Simulation summary

Calculations on substitutional Mg (Mg_Si) in diamond cubic elemental silicon (charge 0, C3v but nearly Td symmetry) with RPBE at r2SCAN's lattice yield an average Mg–Si bond length (4 bonds of the defect Mg, 64-site supercell, single k-point) of 2.553 Å.